We ran HSE on tetragonal SrMg3O4 (strontium magnesium oxide) in No. 121 and found that its mean atomic volume is 13.0 Å^3/atom. We ran r²SCAN on cubic Ca-Mg-In compound CaMgIn6 in No. 225 and found that its E_form is -0.23 eV atom⁻¹. We ran optB86b-vdW on rhombohedral LaInS2 (lanthanum indium sulfide) in No. 166 and found that its calculated VBM–CBM gap is 1.52 eV. We ran r²SCAN on tetragonal Na2BaZrS4 (sodium barium zirconium sulfide) in No. 122 and found that its maximum phonon frequency ω_max at the Gamma point (no NAC) is 399 cm^-1, its ν (strongest IR line) is 376 cm^-1, its fraction of the total IR intensity in the strongest line is 44 %, its IR intensity of the strongest mode is 1169 km/mol per formula unit and its volume-normalised total infrared band strength is 12.81 km/mol per Å³.